DFT results

Crystal, Case, Method, Remark, ν at 50% cumulative κ_L [THz], Phonon MFP Λ at κ_cum/κ_L = 50% [nm]
3C-silicon carbide, "Na interstitial defect, charge state +1, free-carrier scattering neglected, defect concentration 1 × 10²⁰ cm⁻³, T = 300 K, RTA", HSE06 (partly with r²SCAN force constants) + T-matrix and Boltzmann transport, the same calculation in r2SCAN missed its lab check on dopants that give free carriers; the defect's scattering is probably a little low; may not be converged in the phonon mesh, 3.1, 1100